DFT results

HSE06-D3(BJ)//r2SCAN+rVV10 gives the reaction SiCl4(g) → SiCl3* + Cl* (dissociative adsorption) at the two atoms of one dimer (bare Si and bare Si) on otherwise H-terminated Si(001)-(2×1) (2.36 nm² surface cell) (remark: not checked against measurements) a precursor-state adsorption energy before reaction (negative = bound) of -0.55 eV and a reaction energy from separated reactants to product of -2.86 eV.
HSE06-D3(BJ)//r2SCAN+rVV10 with a ωB97M-V cluster correction predicts that the reaction SiH2Cl2(g) → SiH2Cl* + Cl* (dissociative adsorption) at the two atoms of one dimer (bare Ge and bare Ge) on otherwise hydrogen-covered Si0.5Ge0.5(001)-(2×1) surface, epitaxially strained to the Si lattice parameter (−2.0%) (2.36 nm² surface cell) (remark: not checked against measurements; one random arrangement of the alloy) has a precursor-state adsorption energy before reaction (negative = bound) of -0.58 eV and a reaction energy from separated reactants to product of -1.68 eV.
RPBE//r2SCAN+rVV10 gives the reaction H(g) + F* → HF(g) (abstraction by a radical) at a surface C atom at a step's edge on 4H-SiC(0001) with bilayer-height steps and H termination away from the reaction site (C-H at a neighbouring site, 2.62 nm² periodic surface cell) (remark: not checked against measurements) a precursor-state adsorption energy before reaction (negative = bound) of 0.09 eV, an energy of the separated products relative to the separated reactants of -2.01 eV, a pre-desorption reaction energy, from separated reactants to adsorbed products of -2.00 eV and an energy needed to release the adsorbed product into the gas phase of -0.01 eV.
RPBE//r2SCAN+rVV10 predicts that the reaction O-H* + WF6 → O-WF5* + HF (first ligand exchange) on m-HfO2(-111) surface with mixed hydroxylation, 2.3 bridging and 2.3 terminal OH per nm² (1.31 nm² surface cell) (remark: not checked against measurements; other bonds change too) has a precursor-state adsorption energy before reaction (negative = bound) of -0.19 eV, an energy of the separated products relative to the separated reactants of -0.65 eV and a pre-desorption reaction energy, from separated reactants to adsorbed products of -0.15 eV.